Calculated properties

At the r2SCAN+U+rVV10 level, Ca2Ni5O12 (calcium nickel oxide) (space group P-1) shows a magnetic moment per atom of 0.00 μB/atom.
At the DFT-r2SCAN level, monoclinic HfMo2O8 (space group C2/c) shows a magnetic moment per atom of 0.00 μB/atom.